Computed values

TiYCl6 in No. 225 / revTPSS / density of states within about 0.2 eV of the Fermi level 0.718 states/eV per atom / spin polarisation near the Fermi level 100 % / largest spin moment on one atom 0.850 μB
Nb5CN4 in No. 166, at 10 gigapascals / DFT-HSE06 / density of states within about 0.2 eV of the Fermi level 0.370 states/eV per atom
4H-Ag in P63/mmc, -2% uniaxial strain along [11-20] / DFT-r2SCAN / density of states within about 0.2 eV of the Fermi level 0.262 states/eV per atom / mean Fermi velocity 14.46 10⁵ m/s / energy relative to the unstrained cell 1.925 meV/atom / uniaxial stress, positive in tension -2.403 GPa
TiCo in Pm-3m, +2% biaxial strain in the (110) plane, other dimensions held / DFT-r2SCAN / density of states within about 0.2 eV of the Fermi level 0.558 states/eV per atom / mean Fermi velocity 4.270 10⁵ m/s / spin polarisation near the Fermi level 66.89 % / largest spin moment on one atom 1.498 μB